First-principles data

We ran TM on BaAgSi (Immm) and found that its electronic DOS in a window of about ±0.4 eV centered on the Fermi energy is 0.621 states/eV per atom.

When a Zr-on-Ta substitution (ZrTa) in AuTa2 (#69) (doped with 8.33% zirconium) is calculated with HSE03, the electronic DOS in a window of about ±0.4 eV centered on the Fermi energy is 0.609 states/eV per atom.

When an As-on-S substitution (AsS) (site 3 of 4) in ReNb2TaS8 (#44) (1 of 16 replaced) is calculated with rVV10, the electronic DOS in a window of about ±0.4 eV centered on the Fermi energy is 0.443 states/eV per atom.

We ran r2SCAN meta-GGA on W3VO8 (#71) and found that its electronic DOS in a window of about ±0.4 eV centered on the Fermi energy is 0.315 states/eV per atom, its spin polarisation in the vicinity of the Fermi level is -21.76 %, its maximum atom-resolved spin moment is 1.786 Bohr magnetons and its ΔE_mix vs. P42/mnm VO2 and P42/mnm WO2 is -61.80 meV atom⁻¹.